Computed values

Ag$_5$F$_4$Br(100) surface (space group I4/m), t$_{film}$ = 11.7 Å
functional: HSE06
calculated electronic band gap: 1.85 eV

Au$_4$Cu$_3$(100) surface (space group I4/mmm), t$_{film}$ = 5.8 Å
functional: WC
calculated electronic band gap: 0.00 eV

IrIn$_2$(110) surface (space group Fm-3m), t$_{film}$ = 8.9 Å
functional: HSE06
calculated electronic band gap: 0.00 eV

Fr$_2$AgAuCl$_6$(100) surface (space group I4/mmm), t$_{film}$ = 14.5 Å
functional: HSE06
calculated electronic band gap: 2.18 eV

KGaPo$_2$(101) surface (space group I4/mcm), t$_{film}$ = 5.5 Å
functional: HISS
calculated electronic band gap: 2.29 eV

Mn$_3$Si (trimanganese silicide) (space group R-3m)
functional: HSE06
calculated electronic band gap: 0.00 eV
observed: Mn3Si (Fm-3m): band gap 0 eV (metallic, no gap)

V$_3$C(010) surface (space group Cmcm), t$_{film}$ = 12.6 Å
functional: r2SCAN+rVV10
calculated electronic band gap: 0.00 eV

Mn$_3$Fe$_5$Co (space group Imm2)
functional: PBEsol
calculated electronic band gap: 0.00 eV

Mn$_3$N$_2$ (manganese(II) nitride) (space group R-3c), (0001) surface, t$_{film}$ = 9.1 Å
functional: AM05
calculated electronic band gap: 0.00 eV

Ni$_3$AgCoCuSn$_2$ (space group Pm)
functional: HSE06
calculated electronic band gap: 0.00 eV

Au$_3$SnSb$_2$ (space group I4/mmm)
functional: HISS
calculated electronic band gap: 0.00 eV

NbVNi$_{12}$In$_2$ (space group I4/mmm)
functional: r²SCAN
calculated electronic band gap: 0.00 eV